{"formula": "ordered In0.125Al0.875N", "sg": "Cm", "case": "Si-for-In substitution, an ordered alloy, with chemical potentials relative to the elements of -2.71 eV for Si and 0 eV for In", "xc": "r²SCAN with HSE06 band edges + a hydrogenic model with r²SCAN's band mass", "remark": "not checked against measurements", "defect formation energy of the 0 charge state for E_F at the valence band edge [eV]": 1.29}